formula	space group	case	theory	work function [eV]	expt.
tetragonal Hf₃Ge₂(1 0 0) surface	No. 127	14.2 Å film	DFT (LDA)	4.20	-
face-centered tetragonal indium(1 0 0) surface	-	10.1 Å film	WC	3.88	In (tetragonal, In type, I4/mmm): work function = 4.08 eV